TaIrPdNi (space group I-4m2, #119) / PBEsol / bulk modulus: 274 GPa
DyCoSi (space group P4/nmm, #129) / PET-OMat-S (machine-learned potential) / bulk modulus: 90 GPa
HfIr<sub>7</sub> (space group Fm-3m, #225) / PBEsol / bulk modulus: 344 GPa
ordered MgHfAs<sub>1.5</sub>P<sub>0.5</sub> (space group Pm, #6) / PBEsol / bulk modulus: 87 GPa